Computed values

Calculations on a C atom (bonded to 3 H and C; one of 2 alike) of intact adsorbed acetone on hydroxyl-covered monoclinic HfO2(-111) with OH densities of 2.3 nm⁻² (terminal) and 2.3 nm⁻² (bridging) (surface coverage 0.76 nm⁻²) with r2SCAN ΔSCF on r2SCAN+rVV10 geometries (remark: not checked against measurements; a bond of the surface opens) yield a core-level C 1s binding-energy shift (relative to C bonded to 3 H and C in gaseous acetone) of -1.17 eV, an initial-state part of the C 1s shift (relative to C bonded to 3 H and C in gaseous acetone) of 0.08 eV and a final-state (screening) part of the C 1s shift (relative to C bonded to 3 H and C in gaseous acetone) of -1.25 eV.
With transition-state theory on ωB97M-V//r2SCAN+rVV10 with a CCSD(T) cluster correction, we obtain for the reaction SiH2* → Si* + H2(g) (elimination from an adsorbed fragment; the group's H leaves with one of its own H atoms) bridging the two atoms of one dimer (Ge and Ge) on otherwise H-covered Si(001)-2×1, with its top layer of Ge (2.36 nm² cell) (remark: not checked against measurements; a higher saddle may lie on the way) a log10 of k in 1/s for the activated step at a temperature of 400 °C of -1.1, a log10 of k in 1/s for the activated step at a temperature of 600 °C of 2.1, a log10 of k in 1/s for the activated step at a temperature of 800 °C of 4.2 and a log10 of k in 1/s for the activated step at a temperature of 1000 °C of 5.5.